Relaxed structures from a DFT study of Fe on Si's site at the Si core of the basal 90° Shockley partial in SiC (P63mc)

They can include metastable forms and reference structures, such as a clean host or a free molecule. Learned potentials proposed many of the starting structures, and made any amorphous part.

The defect in the dipole's cell (C448FeSi447, net moment 4 μB), relaxed in r2SCAN:
896
Lattice="19.5527 -20.1928 -1.5565 17.7566 20.1928 1.5522 0 0 12.3107" pbc="T T T"
Si 8.975 -2.385 -0.185
C 8.89 -5.502 -0.064
C 17.573 -17.966 -0.014
Si 19.366 -17.342 -0.009
C 19.451 -15.45 -0.01
Si 15.935 -14.795 -0.01
Si 21.241 -14.824 -0.011
C 15.968 -12.905 -0.011
C 21.282 -12.922 -0.013
Si 14.204 -12.274 -0.012
Si 19.51 -12.288 -0.012
Si 24.852 -12.311 -0.02
C 14.204 -10.401 -0.013
C 19.52 -10.396 -0.012
C 24.865 -10.4 -0.014
Si 12.429 -9.788 -0.015
Si 17.742 -9.766 -0.012
Si 23.084 -9.756 -0.012
Si 28.433 -9.764 -0.015
C 12.412 -7.915 -0.02
C 17.721 -7.873 -0.011
C 23.077 -7.846 -0.01
C 28.443 -7.836 -0.008
Si 8.883 -7.351 -0.036
Si 14.172 -7.282 -0.013
Si 19.491 -7.241 -0.01
Si 24.859 -7.2 -0.009
Si 30.236 -7.213 -0.014
C 14.131 -5.405 -0.009
C 19.439 -5.351 -0.008
C 24.832 -5.289 -0.004
C 30.264 -5.298 -0.015
Si 10.645 -4.886 -0.02
Si 5.408 -4.811 -0.021
Si 15.876 -4.748 -0.007
Si 21.205 -4.706 -0.01
Si 32.083 -4.697 -0.008
Si 26.624 -4.625 0.031
C 10.654 -3.055 -0.009
C 5.49 -2.925 -0.019
C 15.776 -2.857 0
C 21.091 -2.811 -0.013
C 32.166 -2.79 -0.01
Si 13.991 -2.254 0.003
Si 3.789 -2.238 0.011
Si 19.271 -2.198 -0.007
Si 24.665 -2.116 0.008
Si 30.378 -2.131 -0.018
C 13.787 -0.366 0.027
C 19.062 -0.313 -0.005
C 36.004 -0.304 -0.006
C 26.579 -2.697 0.088
C 4.053 -0.345 0.072
Si 5.931 0.244 0.123
Si 11.993 0.229 0.071
Si 27.19 0.552 0.429
Si 9.407 0.204 1.202
C 8.072 -3.026 1.362
Si 25.086 0.543 1.422
C 8.968 2.095 1.413
C 20.228 -17.98 1.533
Si 22.037 -17.362 1.537
C 22.117 -15.466 1.529
C 16.804 -15.432 1.528
Si 23.918 -14.852 1.522
Si 18.582 -14.808 1.528
C 13.324 -12.881 1.528
C 18.622 -12.912 1.527
C 23.952 -12.94 1.521
Si 16.855 -12.281 1.527
Si 22.177 -12.296 1.525
C 11.549 -10.407 1.525
C 16.859 -10.398 1.526
C 22.19 -10.395 1.527
C 27.539 -10.411 1.523
Si 9.772 -9.803 1.522
Si 15.084 -9.775 1.526
Si 20.408 -9.762 1.528
Si 25.76 -9.756 1.525
C 9.765 -7.939 1.51
C 15.064 -7.892 1.525
C 20.392 -7.862 1.529
C 25.763 -7.835 1.53
Si 11.53 -7.323 1.525
Si 16.825 -7.256 1.528
Si 22.169 -7.225 1.529
Si 27.55 -7.193 1.535
C 6.256 -5.454 1.515
C 11.51 -5.462 1.529
C 16.775 -5.371 1.531
C 22.122 -5.33 1.53
C 27.559 -5.275 1.548
Si 8.03 -4.875 1.457
Si 13.243 -4.786 1.529
Si 18.529 -4.725 1.531
Si 23.896 -4.675 1.531
Si 29.386 -4.664 1.537
C 2.888 -2.87 1.542
C 13.169 -2.895 1.541
C 18.416 -2.832 1.533
C 23.784 -2.779 1.529
C 29.457 -2.766 1.541
Si 6.372 -2.357 1.526
Si 11.398 -2.31 1.526
Si 16.614 -2.216 1.54
Si 21.946 -2.174 1.528
Si 33.118 -2.179 1.532
C 21.709 -0.291 1.519
C 33.357 -0.284 1.505
Si 19.904 0.329 1.534
Si 35.16 0.336 1.526
Si 29.93 0.393 1.546
C 14.384 2.177 1.549
C 19.728 2.221 1.539
Si 5.18 2.796 1.544
Si 10.753 2.756 1.515
Si 16.156 2.821 1.545
Si 21.472 2.866 1.536
Si 31.853 2.894 1.548
C 5.247 4.697 1.536
C 10.688 4.659 1.531
C 16.069 4.712 1.542
C 21.396 4.751 1.542
C 31.918 4.779 1.544
Si 7.055 5.307 1.509
Si 12.47 5.314 1.539
Si 17.839 5.355 1.541
Si 23.145 5.409 1.548
Si 28.422 5.463 1.548
C 7.076 7.228 1.527
C 12.444 7.225 1.541
C 17.798 7.25 1.542
C 23.117 7.287 1.545
C 28.424 7.327 1.542
Si 10.655 7.851 1.538
Si 16.013 7.869 1.543
Si 21.341 7.89 1.543
Si 26.649 7.922 1.546
C 10.658 9.769 1.542
C 16.007 9.764 1.544
C 21.328 9.768 1.542
C 26.644 9.782 1.537
Si 14.229 10.4 1.544
Si 19.557 10.397 1.543
Si 24.867 10.387 1.539
C 14.252 12.307 1.548
C 19.571 12.288 1.545
C 24.866 12.254 1.534
Si 16.04 12.928 1.547
Si 21.347 12.9 1.542
C 21.389 14.782 1.543
Si 27.664 -2.098 1.61
C 11.157 -0.421 1.592
C 1.342 -0.317 1.551
C 16.397 -0.331 1.557
Si 3.15 0.303 1.568
Si 14.574 0.285 1.582
C 3.35 2.194 1.551
C 30.081 2.287 1.561
C 24.905 2.395 1.553
Si 26.654 3.005 1.604
C 26.66 4.858 1.574
C 16.095 14.823 1.55
Si 17.891 15.449 1.55
C 18.003 17.346 1.556
Si 16.254 17.993 1.554
C 6.744 -0.522 1.759
C 28.173 -0.245 1.766
C 8.277 -0.526 2.472
Si 8.809 -2.356 2.905
Si 8.883 -7.337 3.045
C 8.879 -5.477 3.02
Si 10.619 -4.83 3.049
Si 24.682 -2.118 3.042
C 24.393 -0.236 3
C 30.824 -0.25 3.028
Si 22.552 0.361 3.047
Si 7.941 2.719 2.972
C 7.953 4.641 3.026
C 17.574 -17.964 3.067
Si 19.364 -17.341 3.07
C 19.45 -15.448 3.068
Si 15.948 -14.781 3.067
Si 21.239 -14.823 3.066
C 15.976 -12.896 3.067
C 21.281 -12.921 3.065
Si 14.207 -12.275 3.068
Si 19.51 -12.288 3.066
Si 24.854 -12.313 3.058
C 14.206 -10.403 3.066
C 19.52 -10.396 3.067
C 24.866 -10.401 3.064
Si 12.432 -9.792 3.063
Si 17.741 -9.766 3.067
Si 23.084 -9.757 3.066
Si 28.433 -9.764 3.065
C 12.419 -7.924 3.059
C 17.72 -7.874 3.067
C 23.077 -7.846 3.068
C 28.443 -7.835 3.074
Si 14.174 -7.282 3.063
Si 19.49 -7.241 3.068
Si 24.859 -7.201 3.068
Si 30.235 -7.21 3.078
C 14.135 -5.405 3.064
C 19.437 -5.351 3.07
C 24.833 -5.29 3.068
C 30.264 -5.293 3.088
Si 5.409 -4.816 3.065
Si 15.876 -4.746 3.07
Si 21.202 -4.707 3.069
Si 32.088 -4.7 3.077
Si 26.623 -4.624 3.074
C 5.495 -2.939 3.073
C 10.576 -2.935 3.056
C 15.773 -2.852 3.077
C 21.086 -2.814 3.068
C 32.184 -2.805 3.083
C 26.571 -2.691 3.075
Si 3.784 -2.247 3.081
Si 13.982 -2.247 3.085
Si 19.269 -2.198 3.072
Si 30.414 -2.114 3.078
C 13.703 -0.366 3.139
C 3.97 -0.349 3.111
C 19.056 -0.314 3.07
C 36.001 -0.303 3.076
Si 5.764 0.241 3.147
Si 0.502 0.321 3.094
Si 17.254 0.311 3.084
Si 32.566 0.36 3.061
C 6.066 2.131 3.068
C 11.664 2.12 3.086
C 17.073 2.204 3.081
C 22.351 2.248 3.079
C 32.71 2.255 3.078
C 27.525 2.382 3.144
Si 13.455 2.781 3.089
Si 18.828 2.843 3.077
Si 24.064 2.937 3.099
Si 34.483 2.871 3.078
Si 29.274 3.002 3.094
C 13.378 4.68 3.08
C 18.741 4.73 3.079
C 24.026 4.808 3.098
C 29.297 4.854 3.082
Si 9.758 5.278 3.065
Si 15.158 5.334 3.082
Si 20.5 5.375 3.08
Si 31.067 5.438 3.083
Si 25.777 5.456 3.104
C 9.758 7.206 3.075
C 15.123 7.237 3.082
C 20.462 7.264 3.081
C 25.767 7.32 3.088
Si 7.977 7.861 3.07
Si 13.334 7.858 3.082
Si 18.683 7.878 3.081
Si 23.991 7.909 3.084
Si 29.309 7.923 3.081
C 13.332 9.765 3.083
C 18.672 9.766 3.082
C 23.982 9.775 3.079
Si 11.554 10.415 3.083
Si 16.898 10.398 3.083
Si 22.21 10.393 3.08
C 11.57 12.338 3.088
C 16.919 12.297 3.085
C 22.216 12.273 3.08
Si 13.367 12.947 3.086
Si 18.699 12.918 3.084
Si 23.99 12.871 3.073
C 13.413 14.848 3.088
C 18.753 14.808 3.087
Si 20.539 15.428 3.085
Si 15.223 15.465 3.089
C 15.329 17.364 3.091
Si 18.91 17.979 3.096
Si 11.823 0.22 3.187
Si 27.876 0.569 3.452
Si 8.339 0.214 4.293
C 8.058 -3.005 4.496
Si 29.974 0.541 4.486
C 8.795 2.081 4.503
C 20.225 -17.979 4.61
Si 22.034 -17.359 4.612
C 22.116 -15.465 4.604
C 16.802 -15.434 4.606
Si 18.581 -14.809 4.607
Si 23.917 -14.85 4.597
C 13.321 -12.887 4.606
C 18.621 -12.913 4.606
C 23.952 -12.939 4.597
Si 16.855 -12.281 4.607
Si 22.177 -12.296 4.603
C 11.549 -10.407 4.602
C 16.859 -10.397 4.607
C 22.19 -10.395 4.605
C 27.538 -10.412 4.6
Si 9.773 -9.805 4.597
Si 15.084 -9.774 4.605
Si 20.409 -9.761 4.606
Si 25.76 -9.755 4.603
C 9.766 -7.942 4.583
C 15.063 -7.89 4.604
C 20.393 -7.86 4.607
C 25.761 -7.832 4.608
Si 11.529 -7.321 4.589
Si 16.825 -7.255 4.606
Si 22.17 -7.223 4.607
Si 27.545 -7.182 4.612
C 6.257 -5.46 4.597
C 11.509 -5.456 4.582
C 16.774 -5.37 4.609
C 22.127 -5.325 4.608
C 27.536 -5.249 4.624
Si 8.021 -4.866 4.556
Si 13.25 -4.797 4.603
Si 18.529 -4.725 4.609
Si 23.905 -4.669 4.606
Si 29.339 -4.606 4.612
C 2.89 -2.864 4.622
C 13.184 -2.917 4.613
C 18.416 -2.832 4.612
C 23.811 -2.765 4.598
C 29.336 -2.629 4.61
Si 11.417 -2.364 4.626
Si 6.376 -2.298 4.609
Si 16.616 -2.216 4.616
Si 21.954 -2.171 4.602
Si 33.131 -2.177 4.612
C 1.354 -0.317 4.644
C 16.412 -0.331 4.623
C 21.699 -0.291 4.582
C 33.371 -0.284 4.609
Si 14.6 0.287 4.64
Si 19.898 0.329 4.603
Si 35.161 0.337 4.619
Si 25.106 0.392 4.589
C 3.364 2.189 4.636
C 14.4 2.18 4.623
C 19.72 2.22 4.616
C 24.952 2.292 4.626
C 30.142 2.394 4.62
Si 10.684 2.684 4.599
Si 5.2 2.782 4.628
Si 16.164 2.824 4.62
Si 21.461 2.867 4.616
Si 31.891 2.938 4.619
C 10.655 4.618 4.61
C 5.254 4.687 4.616
C 16.073 4.713 4.619
C 21.392 4.753 4.619
C 26.657 4.845 4.641
C 31.939 4.81 4.619
Si 7.062 5.293 4.588
Si 12.453 5.294 4.616
Si 17.842 5.356 4.619
Si 23.137 5.422 4.625
Si 28.421 5.454 4.629
C 7.079 7.22 4.605
C 12.436 7.214 4.618
C 17.8 7.251 4.62
C 23.112 7.296 4.622
C 28.424 7.321 4.621
Si 10.652 7.852 4.615
Si 16.014 7.869 4.62
Si 21.338 7.893 4.62
Si 26.649 7.923 4.623
C 10.658 9.769 4.619
C 16.007 9.764 4.621
C 21.326 9.77 4.619
C 26.643 9.781 4.614
Si 14.23 10.402 4.622
Si 19.556 10.398 4.621
Si 24.868 10.389 4.616
C 14.252 12.309 4.624
C 19.57 12.288 4.623
C 24.867 12.259 4.611
Si 16.041 12.929 4.624
Si 21.345 12.9 4.62
C 16.096 14.824 4.627
C 21.388 14.781 4.622
Si 17.892 15.451 4.627
C 18.004 17.349 4.634
Si 16.254 17.993 4.632
Si 27.373 -2.062 4.669
C 6.593 -0.402 4.688
Si 3.176 0.298 4.669
Si 26.662 2.985 4.664
C 11.027 -0.534 4.836
C 26.865 -0.231 4.763
C 9.484 -0.554 5.512
Si 8.975 -2.385 5.97
C 17.569 -17.966 6.146
Si 19.364 -17.343 6.149
C 19.45 -15.45 6.147
Si 15.934 -14.796 6.143
Si 21.24 -14.824 6.145
C 15.968 -12.906 6.144
C 21.281 -12.922 6.143
Si 14.204 -12.274 6.143
Si 19.51 -12.288 6.144
Si 24.852 -12.311 6.136
C 14.204 -10.401 6.143
C 19.52 -10.396 6.144
C 24.865 -10.4 6.141
Si 12.429 -9.788 6.141
Si 17.742 -9.766 6.145
Si 23.083 -9.757 6.143
Si 28.433 -9.763 6.14
C 12.412 -7.915 6.136
C 17.721 -7.873 6.145
C 23.076 -7.846 6.146
C 28.442 -7.834 6.147
Si 8.883 -7.351 6.12
Si 14.172 -7.281 6.143
Si 19.491 -7.24 6.146
Si 24.857 -7.2 6.147
Si 30.235 -7.21 6.139
C 8.89 -5.502 6.092
C 14.132 -5.405 6.146
C 19.439 -5.35 6.147
C 30.262 -5.293 6.136
Si 10.645 -4.886 6.136
Si 5.408 -4.811 6.134
Si 15.877 -4.748 6.148
Si 21.204 -4.705 6.147
Si 32.082 -4.693 6.145
C 10.654 -3.055 6.146
C 5.49 -2.925 6.137
C 21.091 -2.809 6.145
C 32.165 -2.788 6.139
Si 30.378 -2.106 6.132
C 24.247 -0.258 6.109
C 30.678 -0.217 6.077
Si 22.499 0.353 6.133
Si 32.503 0.371 6.123
C 11.69 2.121 6.142
C 22.345 2.248 6.149
Si 7.952 2.722 6.091
Si 24.063 2.939 6.149
C 7.957 4.644 6.126
Si 9.759 5.281 6.145
Si 7.977 7.861 6.147
C 24.829 -5.29 6.152
Si 26.617 -4.624 6.181
C 15.777 -2.856 6.155
C 26.558 -2.699 6.233
Si 13.991 -2.254 6.158
Si 3.789 -2.237 6.167
Si 19.271 -2.197 6.15
Si 24.648 -2.117 6.166
C 13.788 -0.366 6.182
C 4.053 -0.345 6.228
C 19.063 -0.312 6.154
C 36.001 -0.304 6.158
Si 11.993 0.229 6.226
Si 0.493 0.323 6.172
Si 17.247 0.311 6.167
C 6.097 2.14 6.184
C 17.071 2.203 6.163
C 32.7 2.257 6.155
C 27.507 2.37 6.205
Si 13.467 2.793 6.153
Si 18.828 2.841 6.159
Si 34.479 2.869 6.159
Si 29.262 2.955 6.167
C 13.383 4.687 6.156
C 18.742 4.729 6.159
C 24.025 4.809 6.154
C 29.29 4.827 6.165
Si 15.161 5.337 6.156
Si 20.501 5.374 6.16
Si 31.06 5.428 6.158
Si 25.776 5.458 6.171
C 9.758 7.208 6.152
C 15.124 7.239 6.158
C 20.463 7.263 6.16
C 25.766 7.322 6.161
Si 13.335 7.857 6.156
Si 18.683 7.878 6.16
Si 23.991 7.91 6.16
Si 29.309 7.923 6.159
C 13.334 9.763 6.159
C 18.672 9.766 6.16
C 23.982 9.776 6.156
Si 11.556 10.411 6.159
Si 16.898 10.398 6.161
Si 22.21 10.393 6.158
C 11.575 12.328 6.164
C 16.918 12.297 6.163
C 22.216 12.273 6.158
Si 13.37 12.945 6.165
Si 18.699 12.919 6.162
Si 23.991 12.868 6.152
C 13.419 14.845 6.169
C 18.753 14.81 6.165
Si 20.539 15.431 6.164
Si 15.225 15.464 6.168
C 15.336 17.362 6.171
Si 18.911 17.98 6.177
Si 5.931 0.244 6.279
Si 27.181 0.548 6.464
Si 9.407 0.204 7.357
C 8.072 -3.026 7.518
Si 8.03 -4.875 7.612
Si 29.903 0.396 7.649
Si 25.102 0.546 7.565
C 8.968 2.095 7.568
C 20.226 -17.981 7.69
Si 22.036 -17.363 7.693
C 22.116 -15.467 7.685
C 16.798 -15.436 7.683
Si 23.918 -14.852 7.678
Si 18.578 -14.81 7.684
C 13.324 -12.884 7.683
C 18.619 -12.914 7.683
C 23.952 -12.94 7.677
Si 16.853 -12.284 7.682
Si 22.177 -12.296 7.681
C 11.549 -10.408 7.681
C 16.859 -10.4 7.682
C 22.19 -10.395 7.683
C 27.539 -10.411 7.678
Si 9.772 -9.805 7.678
Si 15.084 -9.776 7.682
Si 20.408 -9.762 7.683
Si 25.76 -9.756 7.68
C 9.765 -7.94 7.666
C 15.064 -7.893 7.681
C 20.392 -7.862 7.685
C 25.762 -7.834 7.685
Si 11.53 -7.323 7.68
Si 16.825 -7.256 7.684
Si 22.169 -7.225 7.685
Si 27.549 -7.19 7.69
C 6.256 -5.454 7.671
C 11.51 -5.462 7.684
C 16.774 -5.371 7.687
C 22.122 -5.33 7.687
C 27.558 -5.27 7.701
Si 13.243 -4.786 7.684
Si 18.529 -4.725 7.687
Si 23.897 -4.674 7.69
Si 29.387 -4.666 7.691
C 2.887 -2.87 7.698
C 13.169 -2.895 7.696
C 18.416 -2.832 7.69
C 23.785 -2.778 7.694
C 29.462 -2.776 7.692
Si 6.373 -2.357 7.682
Si 11.398 -2.31 7.681
Si 16.614 -2.216 7.697
Si 21.947 -2.174 7.69
Si 33.109 -2.178 7.686
Si 27.669 -2.095 7.723
C 11.157 -0.421 7.747
C 1.341 -0.317 7.709
C 16.397 -0.331 7.714
C 21.707 -0.291 7.691
C 28.195 -0.299 7.688
C 33.333 -0.282 7.674
Si 3.15 0.303 7.724
Si 14.574 0.285 7.738
Si 19.904 0.329 7.698
Si 35.147 0.336 7.69
C 3.35 2.194 7.707
C 14.384 2.177 7.705
C 19.729 2.221 7.697
C 30.078 2.288 7.699
C 24.911 2.394 7.697
Si 5.18 2.796 7.7
Si 10.753 2.757 7.67
Si 16.156 2.821 7.701
Si 21.473 2.866 7.695
Si 31.848 2.894 7.693
Si 26.658 3.017 7.736
C 5.247 4.697 7.691
C 10.688 4.659 7.686
C 16.069 4.712 7.697
C 21.397 4.751 7.699
C 31.917 4.779 7.697
C 26.656 4.871 7.711
Si 7.055 5.307 7.664
Si 12.47 5.314 7.694
Si 17.839 5.355 7.697
Si 23.148 5.408 7.704
Si 28.421 5.462 7.701
C 7.076 7.228 7.682
C 12.444 7.225 7.696
C 17.798 7.25 7.698
C 23.118 7.287 7.7
C 28.426 7.327 7.697
Si 10.654 7.852 7.693
Si 16.013 7.869 7.698
Si 21.341 7.889 7.698
Si 26.649 7.92 7.701
C 10.658 9.77 7.697
C 16.007 9.764 7.699
C 21.328 9.767 7.697
C 26.643 9.781 7.692
Si 14.229 10.4 7.7
Si 19.557 10.397 7.699
Si 24.867 10.387 7.694
C 14.252 12.307 7.703
C 19.571 12.288 7.7
C 24.866 12.254 7.69
Si 16.04 12.929 7.703
Si 21.347 12.9 7.697
C 16.095 14.823 7.706
C 21.389 14.782 7.699
Si 17.891 15.45 7.706
C 18.003 17.347 7.713
Si 16.253 17.993 7.71
C 6.745 -0.522 7.914
C 8.277 -0.526 8.627
Si 8.809 -2.357 9.061
Si 7.941 2.719 9.127
C 17.565 -17.966 9.222
Si 19.36 -17.342 9.225
C 19.447 -15.45 9.223
Si 15.938 -14.79 9.223
Si 21.237 -14.823 9.222
C 15.971 -12.903 9.222
C 21.279 -12.921 9.22
Si 14.205 -12.277 9.223
Si 19.508 -12.289 9.222
Si 24.854 -12.313 9.214
C 14.206 -10.404 9.221
C 19.519 -10.397 9.222
C 24.867 -10.401 9.219
Si 12.431 -9.793 9.219
Si 17.741 -9.767 9.222
Si 23.085 -9.757 9.221
Si 28.433 -9.763 9.22
C 12.419 -7.925 9.214
C 17.721 -7.874 9.223
C 23.078 -7.845 9.223
C 28.442 -7.835 9.229
Si 8.883 -7.338 9.2
Si 14.174 -7.283 9.218
Si 19.49 -7.241 9.224
Si 24.861 -7.199 9.223
Si 30.236 -7.214 9.232
C 8.879 -5.478 9.175
C 14.134 -5.406 9.219
C 19.437 -5.352 9.226
C 24.837 -5.287 9.225
C 30.264 -5.301 9.242
Si 5.409 -4.817 9.22
Si 10.619 -4.83 9.204
Si 15.876 -4.746 9.225
Si 21.203 -4.707 9.225
Si 32.085 -4.7 9.231
Si 26.629 -4.615 9.231
C 5.495 -2.939 9.228
C 10.576 -2.935 9.211
C 15.773 -2.853 9.233
C 21.086 -2.815 9.226
C 32.174 -2.8 9.236
C 26.592 -2.674 9.233
Si 3.784 -2.247 9.236
Si 13.982 -2.247 9.24
Si 19.269 -2.199 9.229
Si 24.701 -2.116 9.202
Si 30.393 -2.132 9.233
C 19.055 -0.315 9.229
C 35.994 -0.303 9.234
C 24.446 -0.231 9.168
C 30.731 -0.248 9.198
Si 17.253 0.311 9.241
Si 22.575 0.363 9.21
Si 32.526 0.365 9.222
C 6.067 2.131 9.223
C 11.663 2.12 9.242
C 17.074 2.204 9.237
C 22.363 2.249 9.235
C 32.689 2.253 9.235
Si 13.455 2.782 9.245
Si 18.829 2.843 9.234
Si 34.472 2.869 9.234
Si 29.248 2.984 9.228
C 7.953 4.641 9.181
C 13.378 4.68 9.236
C 18.742 4.731 9.235
C 29.298 4.846 9.236
Si 9.758 5.278 9.22
Si 15.158 5.334 9.237
Si 20.502 5.375 9.236
Si 31.062 5.433 9.234
C 9.758 7.206 9.23
C 15.122 7.238 9.237
C 20.463 7.264 9.237
C 25.769 7.317 9.244
Si 7.977 7.861 9.225
Si 13.333 7.858 9.237
Si 18.683 7.878 9.236
Si 23.994 7.907 9.239
Si 29.309 7.921 9.236
C 13.332 9.765 9.239
C 18.672 9.766 9.237
C 23.983 9.774 9.234
Si 11.553 10.416 9.237
Si 16.898 10.399 9.238
Si 22.211 10.393 9.236
C 11.569 12.339 9.241
C 16.919 12.297 9.241
C 22.216 12.273 9.235
Si 13.366 12.949 9.241
Si 18.699 12.918 9.24
Si 23.99 12.87 9.228
C 13.411 14.85 9.243
C 18.753 14.808 9.243
Si 20.538 15.428 9.24
Si 15.22 15.466 9.244
C 15.323 17.366 9.247
C 13.702 -0.366 9.295
C 3.971 -0.349 9.266
Si 5.765 0.24 9.302
Si 11.823 0.22 9.342
Si 0.5 0.321 9.251
C 27.503 2.447 9.266
Si 24.079 2.935 9.251
C 24.032 4.806 9.253
Si 25.784 5.45 9.258
Si 18.91 17.979 9.252
Fe 27.768 0.514 9.461
Si 8.34 0.214 10.449
C 9.766 -7.942 10.738
Si 11.529 -7.321 10.744
C 11.508 -5.456 10.737
Si 8.021 -4.866 10.711
C 8.058 -3.005 10.651
C 21.71 -0.292 10.736
Si 25.194 0.416 10.749
Si 29.944 0.518 10.689
C 8.796 2.081 10.658
Si 7.062 5.293 10.743
C 20.225 -17.979 10.762
Si 22.034 -17.36 10.766
C 22.116 -15.465 10.759
C 16.798 -15.437 10.762
Si 18.579 -14.811 10.762
Si 23.917 -14.85 10.752
C 13.321 -12.89 10.762
C 18.62 -12.914 10.761
C 23.952 -12.939 10.752
Si 16.853 -12.283 10.762
Si 22.177 -12.296 10.758
C 11.55 -10.408 10.758
C 16.858 -10.399 10.761
C 22.19 -10.395 10.76
C 27.539 -10.413 10.755
Si 9.773 -9.805 10.753
Si 15.084 -9.774 10.76
Si 20.409 -9.761 10.761
Si 25.76 -9.756 10.758
C 15.063 -7.89 10.759
C 20.394 -7.86 10.762
C 25.761 -7.833 10.763
Si 16.825 -7.256 10.761
Si 22.172 -7.222 10.762
Si 27.545 -7.183 10.768
C 6.257 -5.46 10.752
C 16.773 -5.371 10.764
C 22.129 -5.325 10.763
C 27.538 -5.251 10.781
Si 13.249 -4.797 10.758
Si 18.528 -4.726 10.764
Si 23.909 -4.668 10.762
Si 29.344 -4.622 10.77
C 2.89 -2.865 10.777
C 13.183 -2.917 10.768
C 18.415 -2.834 10.767
C 23.82 -2.764 10.754
C 29.351 -2.661 10.772
Si 11.416 -2.364 10.781
Si 6.377 -2.298 10.764
Si 16.615 -2.217 10.772
Si 21.96 -2.173 10.757
Si 33.122 -2.179 10.767
Si 27.426 -2.067 10.833
C 6.594 -0.402 10.844
C 1.357 -0.317 10.797
C 16.41 -0.331 10.778
C 33.344 -0.284 10.764
Si 3.178 0.298 10.823
Si 14.599 0.287 10.795
Si 19.904 0.328 10.757
Si 35.15 0.336 10.773
C 3.365 2.188 10.79
C 14.4 2.18 10.778
C 19.726 2.221 10.771
C 24.966 2.298 10.786
C 30.091 2.357 10.779
Si 10.684 2.684 10.754
Si 5.2 2.782 10.783
Si 16.164 2.824 10.775
Si 21.469 2.866 10.77
Si 31.866 2.921 10.775
Si 26.679 2.977 10.816
C 10.655 4.618 10.766
C 5.254 4.687 10.771
C 16.073 4.713 10.774
C 21.395 4.752 10.774
C 26.661 4.844 10.807
C 31.923 4.794 10.775
Si 12.453 5.294 10.772
Si 17.842 5.356 10.774
Si 23.142 5.42 10.78
Si 28.423 5.449 10.783
C 7.079 7.22 10.76
C 12.436 7.214 10.773
C 17.8 7.251 10.775
C 23.114 7.294 10.778
C 28.426 7.318 10.777
Si 10.652 7.852 10.77
Si 16.014 7.869 10.775
Si 21.339 7.892 10.776
Si 26.651 7.918 10.78
C 10.658 9.77 10.774
C 16.007 9.765 10.776
C 21.327 9.769 10.775
C 26.644 9.778 10.77
Si 14.23 10.402 10.777
Si 19.557 10.397 10.776
Si 24.868 10.388 10.771
C 14.251 12.31 10.779
C 19.571 12.287 10.778
C 24.867 12.258 10.767
Si 16.04 12.93 10.779
Si 21.346 12.899 10.775
C 16.095 14.825 10.782
C 21.388 14.78 10.777
Si 17.891 15.451 10.782
C 18.001 17.35 10.789
Si 16.25 17.993 10.787
C 11.026 -0.534 10.991
C 27.028 -0.237 11.054
C 9.484 -0.554 11.668
C 24.286 -0.253 12.247
Si 7.952 2.722 12.246
C 30.631 -0.232 12.253
Si 0.495 0.322 12.323
Si 17.247 0.311 12.32
Si 22.521 0.354 12.276
Si 32.497 0.369 12.288
C 6.098 2.14 12.339
C 11.69 2.121 12.297
C 17.071 2.203 12.317
C 22.354 2.248 12.304
C 32.685 2.253 12.311
Si 13.467 2.794 12.308
Si 18.829 2.841 12.312
Si 24.07 2.941 12.308
Si 34.473 2.866 12.314
Si 29.249 2.95 12.344
C 7.957 4.644 12.281
C 13.383 4.687 12.311
C 18.742 4.729 12.313
C 24.028 4.809 12.312
C 29.289 4.821 12.325
Si 9.759 5.281 12.3
Si 15.161 5.337 12.311
Si 20.502 5.374 12.314
Si 31.057 5.424 12.318
Si 25.781 5.451 12.334
C 9.758 7.209 12.308
C 15.124 7.239 12.313
C 20.463 7.263 12.314
C 25.768 7.318 12.322
Si 7.977 7.861 12.302
Si 13.335 7.857 12.311
Si 18.683 7.878 12.315
Si 23.993 7.908 12.317
Si 29.309 7.922 12.314
C 13.334 9.762 12.314
C 18.672 9.766 12.315
C 23.983 9.774 12.311
Si 11.556 10.41 12.315
Si 16.898 10.398 12.316
Si 22.21 10.392 12.313
C 11.575 12.326 12.32
C 16.918 12.298 12.318
C 22.217 12.272 12.313
Si 13.369 12.945 12.32
Si 18.699 12.919 12.317
Si 23.991 12.868 12.308
C 13.417 14.846 12.324
C 18.753 14.81 12.32
Si 20.539 15.431 12.319
Si 15.224 15.464 12.323
C 15.331 17.364 12.326
Si 18.911 17.98 12.331
C 27.503 2.368 12.394
